[r2SCAN on PBEsol geometries] tetragonal CuAl2 (copper dialuminide) (space group #140), random substitution of aluminum by tantalum, Al-site fraction 18%, overall site fraction 11.9/100: approximate percentage of the projected density of states at EF on Cu atoms = 33 %, approximate percentage of the projected density of states at EF on Al atoms = 17 %, approximate percentage of the projected density of states at EF on Ta atoms = 49 %
[r2SCAN on PBEsol geometries] cubic Al (aluminum) (space group #225), random substitution of aluminum by ruthenium, 5.8 for every 100 atomic sites of the perfect crystal: approximate percentage of the projected density of states at EF on Al atoms = 62 %, approximate percentage of the projected density of states at EF on Ru atoms = 38 %
[PBEsol] hexagonal Ru (ruthenium metal) (space group #194), random substitution of ruthenium by manganese, 3.1 per 100 host sites, ferromagnetic initial configuration: approximate percentage of the projected density of states at EF on Ru atoms = 95 %, approximate percentage of the projected density of states at EF on Mn atoms = 5 %
[r2SCAN on PBEsol geometries] cubic W (tungsten) (space group #229), random substitution of tungsten by indium, 12.0 for every 100 atomic sites of the perfect crystal: approximate percentage of the projected density of states at EF on W atoms = 95 %, approximate percentage of the projected density of states at EF on In atoms = 5 %